DFT results

LiRuO3 (space group R32, no. 155) was studied in r2SCAN linear response, where its magnon bandwidth by linear response equals 253 meV, its Curie-Weiss temperature by linear response equals -1013 K and its magnon speed by linear response equals 74.8 km/s.

SrFe2S3 (space group Pm, no. 6) was studied in r2SCAN linear response, where its magnon bandwidth by linear response equals 321 meV, its Curie-Weiss temperature by linear response equals 91 K, its magnon speed by linear response equals 46.4 km/s and its mean-field Néel temperature by linear response equals 1425 K.